NiSi2 (space group Fm-3m), added Al atom, having taken the site of one Si, which it pushed off | r²SCAN + defect scattering theory (remark: not checked against measurements; the real crystal may never be dilute in its defects; less reliable, as a host atom has left its site) | residual resistivity in the dilute limit: 26.9 μΩ cm per at.%